Calculated properties

hafnium indium boride Hf2InB2 (space group Cmmm) by PET-MAD-S 1.6 (machine-learned potential) (remark: doubtful: it relaxed to a cell whose proportions differ from the given one's by over 8%) -> bulk modulus B 116 GPa